According to DD-r2SCANH, a neutral S vacancy in K2Na2SSe [P4mm] (48-atom cell) has a calculated HOMO-LUMO energy gap ΔE_HL of 2.417 eV.
According to PBEsol, Re replacing Ti in ramsdellite TiO2 [Pnma] (on 1 of 8 sublattice sites) has a calculated HOMO-LUMO energy gap ΔE_HL of 0.330 eV.
At the vdW-DF level, BiGa8Se7 [P-3m1] (middle dopant pair) shows a calculated HOMO-LUMO energy gap ΔE_HL of 0.000 eV.
At the PBEsol0 level, VKS2O8 [R-3] shows a calculated HOMO-LUMO energy gap ΔE_HL of 3.978 eV and a maximum site-projected spin moment of 1.666 Bohr magnetons.